Task: estimate the HSE06+D3(BJ) result for Ru<sub>4</sub>SeCl<sub>9</sub>Br<sub>2</sub> in Pmm2, orthorhombic (distant pair) (remark: doubtful: it includes the strain energy of another functional's geometry).
Answer: interaction energy of the pair (negative for attraction) 0.344 eV

Q: What does PET-OMat-S+D3(BJ) (machine-learned potential) give for Be13AsTe12 in P-1 (middle pair)?
A: The interaction energy of the pair (negative for attraction) is 0.351 eV.

Q: What does HSE06 give for ordered Zr<sub>1.75</sub>Ti<sub>0.25</sub>Co in Imma, orthorhombic (distant pair) (remark: doubtful: it includes the strain energy of another functional's geometry)?
A: The interaction energy of the pair (negative for attraction) is 0.043 eV.

Q: What does HSE06+D3(BJ) give for TaMo<sub>3</sub>Se<sub>7</sub>Cl in Cm, monoclinic (distant pair) (remark: doubtful: it includes the strain energy of another functional's geometry)?
A: The interaction energy of the pair (negative for attraction) is -1.155 eV.